2H-MoSe2 (P63/mmc) with I on 2.08% of the Se sites (6.7×10²⁰ cm⁻³), bulk layered crystal, periodic array of neutral dopants, at the undoped r2SCAN+rVV10 lattice, no spin-orbit coupling; r2SCAN on r2SCAN+rVV10 geometries (remark: not checked against measurements); energy of the conduction valley at 0.25 of the way from K to H relative to the band edge (undoped host): 0.179 eV; change on doping in the energy of the conduction valley at 0.25 of the way from K to H relative to the band edge: 0.089 eV; depth of the valence valley at K below the valence band edge (undoped host): 0.323 eV; change on doping in the depth of the valence valley at K below the valence band edge: -0.013 eV
hexagonal 2H-MoSe₂ (P63/mmc) with Mo sites 4.17% occupied by Os (6.7×10²⁰ dopants/cm³), bulk layered crystal, periodic array of neutral dopants, at the undoped r2SCAN+rVV10 lattice, site symmetry mm2, no spin-orbit coupling; r2SCAN on r2SCAN+rVV10 geometries (remark: not checked against measurements; another form is close in energy, and other methods may prefer it); energy of the conduction valley at 0.25 of the way from K to H relative to the band edge (undoped host): 0.179 eV; change on doping in the energy of the conduction valley at 0.25 of the way from K to H relative to the band edge: 0.036 eV; depth of the valence valley at K below the valence band edge (undoped host): 0.323 eV; change on doping in the depth of the valence valley at K below the valence band edge: -0.026 eV